Computed values

With RPBE//rev-vdW-DF2, we obtain for the reaction Hf(N(CH3)2)2(NH2)(Cp)* + H* → Hf(N(CH3)2)(NH2)(Cp)* + HN(CH3)2* on Hf/N-terminated HfN(100) (remark: a much lower path may exist) an Ea relative to separately adsorbed reactants of 2.03 eV.